Computed values

r²SCAN ΔSCF on HSE06 geometries predicts that an O atom (bonded to 1 Al at 1.77 Å and 2 Zn at 1.88 to 2.02 Å; 2.8 Å from the defect's centre; 0.4 Å into the amorphous Al2O3 from the interface) at an O vacancy (charge 0; 0.1 Å into the amorphous Al2O3 from the interface) in a stack of amorphous Al2O3 on an amorphous InGaZn4O7 substrate (remark: atoms' shifts narrowly missed their lab check; one small model of the interface; includes a wider rearrangement of the stack) has an O 1s core-level shift with respect to the mean binding energy in the interior of a-Al2O3 without the defect of -1.09 eV. DD-r²SCAN gives Pd on a lattice site (Pd_{Ge}) in germanium (Ge) (net spin 0 μB at charge 0 and 1 μB at charge -1) (remark: the spin is unsure; such values missed their lab check) a structural relaxation energy of the q = 0 state from the atomic positions of the q = -1 state of 0.15 eV, a S (q = 0, from the q = -1 geometry) of 18, an effective phonon energy ħΩ in charge state 0, along the 0/-1 configuration coordinate of 9 meV, a structural relaxation energy of the q = -1 state from the atomic positions of the q = 0 state of 0.07 eV, a S (q = -1, from the q = 0 geometry) of 10 and an effective phonon energy ħΩ in charge state -1, along the 0/-1 configuration coordinate of 7 meV. collision theory for hard spheres 5 Å across predicts that the gas-phase oxidative addition MoHCp(CO)2 + HCl → MoH2CpCl(CO)2 (remark: not checked against measurements; no saddle was found, and the real rate may be far lower; may be far slower at low pressure) has a log10 k∞ at 100 °C (upper limit, k∞ in cm³ molecule⁻¹ s⁻¹) of -9.4, a log10 k∞ at 200 °C (upper limit, k∞ in cm³ molecule⁻¹ s⁻¹) of -9.4, a log10 k∞ at 300 °C (upper limit, k∞ in cm³ molecule⁻¹ s⁻¹) of -9.3 and a log10 k∞ at 400 °C (upper limit, k∞ in cm³ molecule⁻¹ s⁻¹) of -9.3. RPBE gives an O vacancy near the interface of GeO2 on Ge(001) (model 2) (1.5 Å into the Ge from interface 1, total charge 0, reaction: Ge-Ge + H2 → Ge-H + H-Ge) (remark: one path at one site in one model; the products have a lower arrangement; not checked against measurements) a ΔEFS vs. neutral site + H2(g) of 1.62 eV. r²SCAN predicts that V_N near the interfaces of Si3N4 on polar-terminated Al0.25Ga0.75N (1.5 Å into the amorphous Si3N4 from interface 1, the metal face, (0001), of Al0.25Ga0.75N against Si3N4, total charge +1, reaction: the N vacancy + H2 → 2 H on its cations) (remark: one path at one site in one model; the bonds that change differ from those named; only H's modes are counted; not checked against measurements) has a zero-point energy of the transition state minus that of the reactant state, with hydrogen of -0.071 eV, a ZPE correction to Ea,fwd with D in place of H of -0.050 eV, a zero-point energy correction to the reverse barrier for hydrogen of -0.086 eV, a ZPE correction to the reverse activation energy (D) of -0.061 eV, a ΔZPE of reaction for H of 0.015 eV and a reaction ZPE change, products minus reactants, with D of 0.011 eV. optB88-vdW//rev-vdW-DF2 gives Si-terminated HfSi(210) (lattice constants b < c < a) with adsorbed SiI3N(CH3)2 (remark: the same calculation in rev-vdW-DF2 missed its lab check on binding energies; an adsorbate has partly split; some starts fell apart, so it may be short-lived) a Gibbs adsorption energy within the harmonic approximation at 200 °C and 10 Pa of -1.20 eV, a Gibbs adsorption energy within the harmonic approximation at 300 °C and 10 Pa of -0.92 eV and a Gibbs adsorption energy within the harmonic approximation at 400 °C and 10 Pa of -0.65 eV. PBE0-D3(BJ)//ωB97X-D3(BJ) gives the protolytic elimination of HBr from TiH2Br2 + H2 to form TiH3Br in the gas phase (remark: the same calculation in ωB97M-V missed its lab check on transition metals' reaction enthalpies) a 298 K reaction enthalpy of 197.0 kJ mol⁻¹. r²SCAN+rVV10 with HSE06 band edges gives a vanadium dopant on an Al site in Al4Sb3As [P-43m, cubic] (an ordered alloy) (remark: this method missed its lab check on levels) a zero-phonon transition energy for hole capture by the q = -1 defect of 1.11 eV, a lattice relaxation energy for hole capture by the -1 charge state of 0.13 eV, an avg. phonon energy (h⁺ capture at q = -1) of 24 meV, a Huang–Rhys factor (lower bound) for hole capture in the -1 charge state of 5.5, a classical hole capture barrier (q = -1) of 1.81 eV and an emission FWHM at 300 K for hole capture in charge state -1 of 0.20 eV. DD-PBE0 on HSE06 geometries gives a defect pair of an Y dopant on a Zr site and a Ta dopant on a Zr site (Y_{Zr}–Ta_{Zr}) in m-zirconia (charge +1, spin 1/2, about C1 symmetry, nucleus: Ta with 7 O at 1.91 to 2.23 Å, part of the defect, 3.71 Å from the atom with the most spin) (remark: transition-metal guests' couplings missed their lab check; the PAW potential made test molecules' isotropic parts too large; the isotropic part lacks core polarization) an isotropic hyperfine coupling constant of ¹⁸¹Ta of -3.06 MHz. binary-encounter-Bethe (BEB) theory on G0W0 levels//ωB97X-D3(BJ) predicts that gaseous BCl2(NHMe) (name: dichloro(methylamino)borane) (remark: not checked against measurements) has a total electron impact ionisation cross-section at 100 eV of 13.4 Å², a total electron impact ionisation cross-section at 200 eV of 10.4 Å², a total electron impact ionisation cross-section at 500 eV of 6.05 Å² and a total electron impact ionisation cross-section at 1000 eV of 3.65 Å². r²SCAN+rVV10 predicts that one Ti atom on a free-standing octahedral (1T) PtS2 monolayer missing one S atom from the upper face and a nearest S atom from the lower face (remark: not checked against measurements; may not be converged; the empty opening is metastable; a lower state that displaces an atom of the sheet isn't counted) has a through-sheet diffusion barrier from the deepest site of 0.47 eV. DD-r²SCAN predicts that an interstitial W atom (W_{i}) in monoclinic hafnium oxide [P2_1/c, monoclinic] (net spin 1 μB at charge -3 and 0 μB at charge -4) (remark: one charge is never the lowest (negative U)) has a (4−/3−) thermodynamic transition level above the valence band edge of 5.94 eV and a (4−/3−) thermodynamic transition level below the conduction band edge of 0.64 eV.